DFT results

HSE06 run on ordered Sn0.25Si0.25Ge0.5 [P3m1], neutral Ge-on-Si antisite (next to 1 Ge and 3 Si), 32-atom supercell, referenced to the pure elements (remark: doubtful: it includes the strain energy of another functional's geometry) finished: formation energy = -0.1 eV
r²SCAN+D4 run on BiInSb6Te12 [P1], neutral vacancy on the Sb sublattice (site 1 of 6), 40-atom supercell, referenced to the pure elements finished: formation energy = 1.8 eV